InGaZnO₄ with an amorphous structure, H atom (neighbours Zn at 1.67 Å (which has 2 O), Zn at 1.75 Å (4 O); nearest O at 2.66 and 2.82 Å; H at 1.80 Å) at an O vacancy holding two H (charge +1; as two H on metals; the missing O was bonded to 1 Ga and 2 Zn; nearest metals Zn at 1.7 Å, Zn at 2.6 Å, Ga at 3.5 Å, Zn at 3.5 Å and Zn at 3.5 Å) by LAK on r²SCAN geometries (remark: a learned potential made the glass; this form is never the stable one in HSE06) → net s spin on the atom (in its PAW sphere) 0.123 electrons